DFT results

| Formula | Symmetry | Theory | Remark | Highest Γ-point phonon frequency [cm-1] |
|---|---|---|---|---|
| ordered Hg0.5Zn0.5Se | Cm | PBEsol | without LO-TO splitting | 215 |
| Ta8W | I4/mmm | PBEsol | without LO-TO splitting | 158 |
| Pd2Sn3Sr3 | C2/m | r2SCAN | without LO-TO splitting | 199 |
| In3Ga2Te5 | I4/mmm | PET-OMat-S (machine-learned potential) | without LO-TO splitting | 115 |